DFT results

Q: What does r²SCAN+U give for K3Ca2NpO6 [C2/m]?
A: The 3p orbital population per K atom (occupied states) is 5.9, the VBM-referenced center of mass of the occupied K 3p partial DOS is -13.74 eV, the 6d orbital population per Np atom (occupied states) is 1.6, the VBM-referenced center of mass of the occupied Np 6d partial DOS is -3.64 eV, the 5f orbital population per Np atom (occupied states) is 3.6 and the VBM-referenced center of mass of the occupied Np 5f partial DOS is -1.62 eV.

Q: What does r2SCAN give for NaAcTc2O8 [I-4]?
A: The 6d orbital population per Ac atom (occupied states) is 1.0, the VBM-referenced center of mass of the occupied Ac 6d partial DOS is -5.61 eV, the 5f orbital population per Ac atom (occupied states) is 0.4, the VBM-referenced center of mass of the occupied Ac 5f partial DOS is -4.90 eV, the 4d orbital population per Tc atom (occupied states) is 4.4 and the VBM-referenced center of mass of the occupied Tc 4d partial DOS is -6.43 eV.

Task: estimate the r2SCAN result for GdYbRh2B2N2 [P4mm].
Answer: 5d orbital population per Gd atom (occupied states) 1.6, band center ε_5d − E_F of occupied Gd states -3.80 eV, 4f orbital population per Gd atom (occupied states) 7.1, band center ε_4f − E_F of occupied Gd states -5.12 eV, 5d orbital population per Yb atom (occupied states) 1.4 and band center ε_5d − E_F of occupied Yb states -3.96 eV

Q: What does r2SCAN give for TiTaVIr [F-43m]?
A: The 5d orbital population per Ir atom (occupied states) is 7.8 and the band center ε_5d − E_F of occupied Ir states is -4.04 eV.

Task: estimate the r2SCAN result for SrAg2Au3 [Cmcm].
Answer: 4d orbital population per Ag atom (occupied states) 9.9, band center ε_4d − E_F of occupied Ag states -4.67 eV, 5d orbital population per Au atom (occupied states) 9.8 and band center ε_5d − E_F of occupied Au states -4.28 eV

Q: What does r2SCAN give for Sc5Al2As [I4/mcm]?
A: The 4p orbital population per As atom (occupied states) is 4.1 and the band center ε_4p − E_F of occupied As states is -3.54 eV.

Task: estimate the r²SCAN+U result for KAmW4O12 [P4/mmm].
Answer: 5d orbital population per W atom (occupied states) 3.3, band center ε_5d − E_F of occupied W states -6.00 eV, 2p orbital population per O atom (occupied states) 4.9 and band center ε_2p − E_F of occupied O states -5.58 eV

Task: estimate the r2SCAN result for Sc2TaNbGe2 [P-4m2].
Answer: 4s orbital population per Ge atom (occupied states) 1.4, band center ε_4s − E_F of occupied Ge states -9.08 eV, 4p orbital population per Ge atom (occupied states) 3.3 and band center ε_4p − E_F of occupied Ge states -2.87 eV